Relaxed structures from a DFT study of In on Ga's site at the perfect screw dislocation in GaP (F-43m)

They can include metastable forms and reference structures, such as a clean host or a free molecule. Learned potentials proposed many of the starting structures, and made any amorphous part.

The defect in the dipole's cell (Ga287InP288, charge -1, net moment 1 μB), relaxed in r2SCAN:
576
Lattice="20.4179 -18.8984 1.9269 19.8643 18.8984 -1.9277 0 0 15.4207" pbc="T T T"
Ga 28.943 9.844 -0.929
P 13.31 8.985 -0.719
P 26.701 9.11 -0.721
Ga 13.306 6.627 -0.648
Ga 15.536 9.783 -0.575
Ga 24.451 13.036 -0.569
P 17.798 5.884 -0.483
P 24.48 5.946 -0.54
Ga 20.02 6.693 -0.466
P 20.01 9.054 -0.507
Ga 22.235 9.863 -0.544
P 15.536 12.141 -0.539
P 22.226 12.226 -0.485
Ga 17.754 12.954 -0.453
Ga 17.827 3.527 -0.342
P 17.734 15.313 -0.309
Ga 19.943 16.135 -0.281
Ga 39.156 0.382 0.028
P 19.871 18.49 -0.02
Ga 5.566 0.461 0.101
Ga 28.782 0.548 0.139
P 24.692 -3.519 0.361
Ga 13.576 -2.841 0.368
Ga 26.919 -2.708 0.445
P 5.475 2.808 0.373
Ga 34.587 3.495 0.444
P 32.342 2.765 0.648
Ga 7.699 3.559 0.609
Ga 11.349 -6.05 0.747
P 11.393 -3.731 0.664
P 7.701 5.929 0.71
P 29.224 -6.683 0.798
Ga 30.075 6.691 0.884
P 9.939 9.04 0.944
Ga 9.933 6.676 1.025
P 30.08 9.056 0.952
P 9.088 -6.694 1.078
Ga 31.451 -5.916 1.123
P 31.439 -3.538 1.172
Ga 27.831 3.678 1.246
P 27.821 6.01 1.17
Ga 12.178 9.794 1.161
Ga 25.59 9.887 1.247
P 12.237 2.68 1.293
P 14.439 5.856 1.322
P 25.591 12.254 1.314
Ga 16.666 6.654 1.421
Ga 23.367 6.725 1.397
P 16.659 9.014 1.371
P 23.361 9.089 1.369
Ga 18.883 9.822 1.42
Ga 14.408 12.924 1.377
P 4.556 -3.498 1.523
Ga 33.68 -2.826 1.529
Ga 6.767 -2.661 1.455
P 10.302 -0.55 1.503
P 25.626 2.796 1.514
Ga 14.453 3.495 1.468
P 21.143 5.917 1.469
P 18.873 12.182 1.469
Ga 21.093 12.993 1.466
P 18.95 2.739 1.62
Ga 21.166 3.555 1.606
P 21.061 15.351 1.619
Ga 12.44 0.356 1.845
Ga 25.576 0.421 1.822
P 16.82 -0.435 1.948
P 23.393 -0.381 1.904
Ga 2.196 0.421 1.931
Ga 19.026 0.386 1.898
P 33.6 -0.495 1.957
P 6.688 -0.322 2.008
Ga 35.8 0.35 1.957
P 19.222 -16.16 2.213
Ga 21.435 -15.339 2.223
P 21.335 -3.548 2.197
Ga 16.886 -2.792 2.188
Ga 23.552 -2.727 2.233
P 19.147 -6.715 2.349
P 14.672 -3.604 2.315
P 35.727 2.703 2.314
Ga 4.359 3.588 2.312
P 21.414 -12.979 2.355
Ga 16.94 -12.241 2.403
Ga 23.636 -12.173 2.424
P 23.634 -9.811 2.45
Ga 19.157 -9.075 2.399
Ga 14.682 -5.963 2.446
Ga 21.368 -5.905 2.351
P 14.715 -13.037 2.504
P 16.934 -9.879 2.451
P 25.862 -6.643 2.499
P 28.125 -3.492 2.483
Ga 10.196 -2.798 2.501
Ga 25.86 -9.001 2.575
P 8.824 2.888 2.622
Ga 12.456 -9.107 2.661
P 12.46 -6.75 2.672
Ga 28.102 -5.855 2.665
Ga 28.92 0.553 2.701
Ga 31.201 3.535 2.687
P 31.213 5.898 2.757
Ga 8.745 0.567 2.897
Ga 28.949 9.856 2.931
P 11.079 5.873 3.019
P 32.598 -6.749 3.069
Ga 7.964 -5.859 3.066
Ga 30.353 -2.762 3.119
P 28.962 2.868 3.112
Ga 11.077 3.501 3.118
P 13.3 9.017 3.136
P 26.711 9.099 3.147
P 7.988 -3.482 3.224
Ga 13.308 6.652 3.208
Ga 26.714 6.735 3.153
P 24.487 5.946 3.318
P 20.008 9.048 3.346
Ga 15.533 9.793 3.282
Ga 22.232 9.856 3.311
P 15.527 12.151 3.317
Ga 24.449 13.028 3.28
P 34.818 -3.623 3.441
Ga 24.511 3.582 3.436
P 17.791 5.873 3.37
Ga 20.015 6.686 3.387
P 22.226 12.218 3.367
Ga 17.747 12.962 3.404
Ga 3.408 -2.723 3.508
P 15.589 2.701 3.453
P 22.292 2.775 3.55
Ga 17.813 3.512 3.513
P 17.721 15.321 3.549
Ga 37.024 -2.796 3.559
Ga 19.932 16.141 3.579
P 26.851 -0.311 3.702
P 3.267 -0.377 3.838
P 20.148 -0.407 3.845
P 36.977 -0.44 3.826
Ga 15.628 0.355 3.816
Ga 22.342 0.418 3.818
P 19.857 18.495 3.85
P 13.381 -0.459 3.918
Ga 5.446 0.429 3.92
Ga 39.173 0.384 3.864
P 30.39 -0.605 4.034
Ga 32.518 0.31 3.953
P 22.563 -16.122 4.128
P 18.009 -3.581 4.128
Ga 20.222 -2.762 4.098
Ga 18.082 -15.383 4.173
P 24.711 -3.492 4.213
Ga 13.524 -2.809 4.223
P 5.486 2.8 4.229
P 18.065 -13.018 4.31
Ga 20.288 -12.207 4.291
P 20.283 -9.844 4.328
P 22.504 -6.671 4.301
Ga 18.031 -5.94 4.271
Ga 26.935 -2.647 4.265
Ga 34.572 3.478 4.307
P 24.76 -12.951 4.357
Ga 15.814 -9.107 4.396
Ga 22.509 -9.033 4.362
P 15.811 -6.747 4.359
Ga 24.732 -5.855 4.384
Ga 13.588 -12.262 4.48
Ga 26.984 -12.161 4.525
P 13.591 -9.904 4.541
P 26.986 -9.803 4.526
P 11.278 -3.507 4.5
P 32.357 2.662 4.489
Ga 7.689 3.676 4.504
Ga 11.299 -5.903 4.596
P 7.684 6.006 4.577
Ga 29.223 -9.045 4.744
P 29.233 -6.687 4.655
Ga 30.07 6.68 4.743
P 30.076 9.046 4.807
P 9.942 9.053 4.799
P 9.08 -6.672 4.94
Ga 9.937 6.691 4.878
Ga 31.49 -6.005 4.989
P 31.512 -3.687 5.035
P 27.844 5.913 5.038
Ga 12.179 9.8 5.042
Ga 27.857 3.528 5.145
Ga 25.58 9.888 5.097
P 12.224 2.631 5.177
P 14.433 5.838 5.173
P 16.66 9.006 5.219
P 23.356 9.082 5.224
P 25.575 12.248 5.171
Ga 14.406 12.93 5.241
Ga 6.786 -2.697 5.282
Ga 14.446 3.469 5.33
P 21.139 5.916 5.323
Ga 16.661 6.644 5.274
Ga 23.363 6.718 5.251
Ga 18.883 9.82 5.272
P 18.878 12.182 5.318
Ga 21.099 12.996 5.317
P 4.563 -3.512 5.37
Ga 33.698 -2.831 5.376
P 25.622 2.8 5.374
Ga 8.716 0.525 5.513
P 18.949 2.739 5.47
Ga 21.166 3.556 5.455
P 21.075 15.357 5.465
Ga 25.736 0.45 5.628
P 16.816 -0.443 5.742
Ga 19.013 0.383 5.719
P 33.736 -0.485 5.766
P 6.579 -0.371 5.793
P 23.502 -0.364 5.754
Ga 35.892 0.349 5.802
Ga 2.195 0.422 5.818
Ga 12.35 0.319 5.913
Ga 16.877 -2.796 6.027
P 19.224 -16.159 6.063
Ga 21.436 -15.342 6.074
P 14.665 -3.612 6.138
P 21.351 -3.539 6.057
Ga 23.571 -2.714 6.088
P 21.418 -12.981 6.208
P 19.152 -6.711 6.208
Ga 21.376 -5.899 6.207
P 35.747 2.698 6.163
Ga 4.357 3.588 6.152
Ga 16.934 -12.247 6.262
Ga 23.64 -12.171 6.279
P 16.933 -9.881 6.311
P 23.635 -9.811 6.304
Ga 19.158 -9.074 6.257
P 25.863 -6.65 6.349
Ga 14.679 -5.971 6.287
P 28.107 -3.488 6.327
P 14.71 -13.05 6.37
Ga 25.865 -9.013 6.425
P 8.82 2.764 6.411
Ga 12.451 -9.113 6.485
P 12.451 -6.751 6.469
Ga 28.096 -5.85 6.51
Ga 31.176 3.475 6.545
Ga 10.195 -2.893 6.569
P 31.203 5.859 6.605
P 30.464 -0.502 6.757
Ga 28.942 9.841 6.784
Ga 7.943 -5.873 6.933
Ga 30.357 -2.817 6.873
P 10.288 -0.568 6.909
Ga 11.038 3.501 6.946
P 11.066 5.867 6.867
P 32.596 -6.743 6.973
Ga 26.706 6.738 6.973
P 13.311 8.983 6.985
P 26.704 9.096 6.986
P 7.947 -3.51 7.11
P 28.955 2.745 7.071
Ga 13.306 6.626 7.058
Ga 15.538 9.779 7.132
Ga 24.451 13.036 7.139
P 17.797 5.884 7.226
P 24.485 5.938 7.169
Ga 20.02 6.693 7.242
P 20.01 9.054 7.201
Ga 22.235 9.862 7.165
P 15.54 12.135 7.162
P 22.226 12.225 7.224
P 34.809 -3.614 7.309
P 15.614 2.707 7.312
Ga 24.507 3.574 7.306
Ga 17.756 12.953 7.255
Ga 37.017 -2.796 7.427
Ga 3.423 -2.715 7.355
P 22.284 2.773 7.401
Ga 17.826 3.527 7.366
P 17.739 15.312 7.396
Ga 19.947 16.135 7.427
Ga 22.337 0.415 7.634
P 3.354 -0.366 7.697
P 20.123 -0.404 7.683
P 26.727 -0.37 7.662
P 36.961 -0.442 7.718
Ga 32.467 0.293 7.667
Ga 15.788 0.365 7.664
Ga 39.153 0.383 7.738
P 19.88 18.49 7.682
P 13.637 -0.486 7.754
Ga 5.568 0.462 7.809
Ga 20.21 -2.759 7.945
P 22.559 -16.12 7.986
Ga 18.091 -15.377 8.026
P 17.993 -3.576 7.979
Ga 20.291 -12.207 8.143
Ga 18.02 -5.937 8.124
P 24.704 -3.514 8.074
Ga 13.575 -2.842 8.078
Ga 26.93 -2.694 8.148
Ga 28.862 0.507 8.057
P 5.475 2.808 8.082
Ga 34.58 3.47 8.146
P 18.071 -13.017 8.164
P 24.761 -12.949 8.215
P 20.285 -9.846 8.182
Ga 22.509 -9.038 8.217
P 15.797 -6.742 8.214
P 22.502 -6.679 8.157
Ga 24.729 -5.871 8.238
Ga 13.57 -12.26 8.335
Ga 15.801 -9.106 8.251
P 32.37 2.637 8.328
Ga 7.699 3.558 8.318
Ga 26.981 -12.142 8.409
P 13.57 -9.887 8.396
P 26.987 -9.787 8.395
P 11.393 -3.732 8.375
P 7.7 5.927 8.418
P 29.227 -6.67 8.509
Ga 11.347 -6.051 8.458
Ga 29.229 -9.037 8.602
Ga 30.079 6.681 8.59
Ga 9.933 6.673 8.733
P 9.939 9.036 8.651
P 30.081 9.049 8.663
P 9.087 -6.696 8.79
Ga 31.452 -5.907 8.854
P 31.436 -3.527 8.927
P 27.822 6.01 8.886
Ga 12.182 9.777 8.87
Ga 25.588 9.886 8.95
P 12.237 2.679 9.002
Ga 27.836 3.676 8.961
P 14.44 5.854 9.03
P 25.59 12.254 9.021
Ga 16.666 6.653 9.13
Ga 23.366 6.724 9.102
P 16.66 9.013 9.08
P 23.36 9.088 9.077
Ga 18.883 9.821 9.129
Ga 14.415 12.91 9.076
P 4.556 -3.498 9.232
Ga 33.673 -2.818 9.234
Ga 6.767 -2.66 9.164
P 10.301 -0.55 9.213
P 25.63 2.794 9.233
Ga 14.453 3.493 9.176
P 21.142 5.916 9.177
P 18.874 12.181 9.178
Ga 21.094 12.992 9.175
P 18.948 2.739 9.328
Ga 21.164 3.554 9.311
P 21.063 15.351 9.328
Ga 25.582 0.417 9.528
P 33.58 -0.469 9.586
P 23.397 -0.381 9.616
Ga 2.202 0.422 9.638
Ga 12.44 0.355 9.554
Ga 19.024 0.385 9.6
P 16.818 -0.436 9.654
P 6.688 -0.322 9.717
Ga 35.799 0.353 9.664
P 19.223 -16.158 9.922
Ga 21.436 -15.338 9.933
P 21.334 -3.549 9.905
Ga 16.885 -2.792 9.896
Ga 23.55 -2.728 9.939
P 14.671 -3.605 10.024
P 35.733 2.704 10.022
Ga 4.359 3.587 10.022
P 21.414 -12.978 10.064
Ga 16.934 -12.251 10.113
Ga 23.636 -12.172 10.134
Ga 19.155 -9.079 10.109
P 19.145 -6.717 10.058
Ga 21.368 -5.907 10.059
P 14.71 -13.056 10.214
P 16.931 -9.886 10.16
P 23.635 -9.809 10.16
P 25.864 -6.639 10.211
Ga 14.681 -5.965 10.155
P 28.121 -3.482 10.212
Ga 10.196 -2.798 10.211
Ga 25.861 -9 10.286
P 8.824 2.887 10.332
Ga 12.455 -9.109 10.371
P 12.459 -6.752 10.382
Ga 28.105 -5.856 10.379
Ga 31.222 3.499 10.368
P 31.218 5.873 10.456
Ga 8.744 0.566 10.607
Ga 28.833 0.595 10.59
Ga 28.947 9.86 10.635
P 11.079 5.87 10.728
P 32.607 -6.77 10.777
Ga 7.962 -5.857 10.775
Ga 11.077 3.499 10.828
P 13.304 9.007 10.846
P 7.987 -3.48 10.934
Ga 30.342 -2.806 10.9
P 28.96 2.913 10.861
Ga 13.31 6.644 10.918
Ga 26.703 6.752 10.855
P 26.707 9.111 10.853
P 24.482 5.949 11.026
Ga 15.534 9.791 10.992
Ga 22.232 9.856 11.02
P 15.53 12.15 11.025
Ga 24.449 13.028 10.988
P 34.835 -3.639 11.124
Ga 24.502 3.586 11.143
P 17.791 5.874 11.081
Ga 20.014 6.686 11.096
P 20.007 9.048 11.056
P 22.225 12.218 11.077
Ga 17.75 12.959 11.113
Ga 3.409 -2.723 11.217
P 15.588 2.701 11.163
Ga 17.812 3.513 11.222
Ga 37.036 -2.799 11.266
P 22.283 2.777 11.257
P 17.726 15.319 11.258
Ga 19.936 16.14 11.288
P 3.268 -0.377 11.548
P 20.135 -0.409 11.549
P 36.999 -0.441 11.519
P 26.796 -0.326 11.464
Ga 15.628 0.355 11.524
Ga 22.323 0.42 11.517
P 13.381 -0.458 11.627
Ga 32.582 0.339 11.609
Ga 5.447 0.429 11.63
Ga 39.19 0.384 11.564
P 19.859 18.495 11.559
P 22.563 -16.123 11.837
P 18.005 -3.583 11.836
Ga 20.217 -2.764 11.805
Ga 18.087 -15.383 11.882
P 24.691 -3.501 11.926
Ga 13.524 -2.808 11.932
P 30.424 -0.561 11.884
P 5.486 2.799 11.939
P 18.065 -13.019 12.02
Ga 20.287 -12.208 12.001
P 20.281 -9.846 12.038
P 22.497 -6.675 12.011
Ga 18.029 -5.942 11.98
Ga 26.908 -2.667 11.991
Ga 34.59 3.486 12.012
P 24.758 -12.954 12.067
Ga 15.812 -9.11 12.105
Ga 22.506 -9.037 12.072
P 15.809 -6.749 12.068
Ga 24.724 -5.864 12.095
Ga 13.587 -12.268 12.185
Ga 26.983 -12.166 12.235
P 13.59 -9.909 12.25
P 26.983 -9.81 12.237
P 11.278 -3.506 12.21
P 32.375 2.669 12.2
Ga 7.689 3.674 12.214
Ga 11.299 -5.902 12.305
P 7.684 6.003 12.288
P 29.228 -6.704 12.367
Ga 30.067 6.688 12.434
Ga 29.221 -9.061 12.453
P 9.942 9.045 12.51
P 30.076 9.053 12.509
P 9.079 -6.669 12.648
Ga 9.937 6.685 12.588
Ga 31.491 -6.055 12.693
P 31.534 -3.738 12.748
P 27.829 5.958 12.748
Ga 27.829 3.593 12.845
Ga 12.183 9.783 12.752
Ga 25.578 9.894 12.807
P 12.224 2.631 12.888
P 14.433 5.837 12.886
P 16.659 9.008 12.932
P 23.355 9.085 12.934
P 25.574 12.252 12.882
Ga 6.786 -2.696 12.993
Ga 14.447 3.469 13.042
P 21.137 5.918 13.033
Ga 16.662 6.645 12.986
Ga 23.36 6.722 12.961
Ga 18.884 9.819 12.984
P 18.877 12.182 13.031
Ga 14.41 12.923 12.951
Ga 21.099 12.996 13.028
P 4.563 -3.512 13.081
Ga 33.731 -2.884 13.057
P 25.609 2.81 13.083
Ga 8.716 0.525 13.225
P 18.946 2.739 13.18
Ga 21.162 3.558 13.165
P 21.073 15.357 13.178
P 33.815 -0.549 13.343
Ga 25.661 0.456 13.348
Ga 19.009 0.383 13.428
P 6.579 -0.37 13.505
P 16.813 -0.442 13.452
P 23.451 -0.367 13.462
Ga 2.197 0.421 13.529
Ga 35.938 0.35 13.497
Ga 12.351 0.319 13.624
Ga 16.876 -2.796 13.737
P 19.226 -16.161 13.774
Ga 21.437 -15.344 13.785
P 14.665 -3.612 13.848
P 21.34 -3.542 13.767
Ga 23.555 -2.716 13.801
P 21.416 -12.984 13.918
P 19.148 -6.713 13.919
Ga 21.371 -5.902 13.918
P 35.744 2.696 13.876
Ga 4.357 3.586 13.863
Ga 16.937 -12.245 13.972
Ga 23.637 -12.177 13.989
P 16.933 -9.881 14.021
P 23.628 -9.819 14.014
Ga 19.157 -9.075 13.967
Ga 14.679 -5.971 13.996
P 28.07 -3.539 14.038
P 14.712 -13.045 14.079
Ga 25.857 -9.028 14.136
P 25.845 -6.67 14.06
P 30.297 -0.606 14.149
P 8.82 2.764 14.122
Ga 12.452 -9.11 14.191
P 12.451 -6.749 14.177
Ga 28.078 -5.894 14.226
Ga 31.169 3.528 14.243
Ga 10.196 -2.892 14.28
P 31.197 5.895 14.304
Ga 30.32 -2.918 14.545
Ga 7.943 -5.871 14.643
P 10.289 -0.568 14.62
P 11.066 5.867 14.58
P 32.603 -6.763 14.678
P 28.943 2.795 14.735
Ga 11.039 3.501 14.658
Ga 26.697 6.758 14.69
P 7.947 -3.508 14.82
P 34.816 -3.62 15.02
P 15.614 2.707 15.025
Ga 24.497 3.583 15.016
Ga 37.023 -2.8 15.135
Ga 3.422 -2.716 15.067
P 22.278 2.776 15.112
P 26.658 -0.385 15.345
In 32.431 0.314 15.297
P 3.351 -0.366 15.411
P 20.11 -0.404 15.397
P 36.964 -0.446 15.429
Ga 15.789 0.365 15.377
Ga 22.317 0.418 15.352
P 13.638 -0.485 15.465
P 22.559 -16.121 15.697
Ga 18.092 -15.379 15.739
P 17.991 -3.575 15.69
Ga 20.206 -2.759 15.659
Ga 18.02 -5.936 15.836
P 18.07 -13.018 15.874
P 24.76 -12.952 15.926
Ga 20.291 -12.209 15.854
P 20.283 -9.848 15.893
Ga 22.507 -9.041 15.928
P 15.797 -6.739 15.925
P 22.496 -6.682 15.868
Ga 13.574 -12.25 16.042
Ga 15.803 -9.102 15.961
Ga 24.722 -5.876 15.951
Ga 26.98 -12.146 16.12
P 13.571 -9.88 16.104
P 26.985 -9.793 16.106
Ga 29.228 -9.047 16.313
